Task: estimate the PBEsol ΔSCF on r²SCAN+rVV10 geometries result for an O atom (in a molecule with no bond to the surface; bonded to H and C; donating an H bond to O) of intact adsorbed HCOOH on α-cristobalite SiO2(101) with 4.9 single silanols per nm² (coverage 0.61 per nm²) (remark: not checked against measurements).
Answer: XPS chemical shift of O 1s vs. O bonded to H and C in the free HCOOH molecule -0.87 eV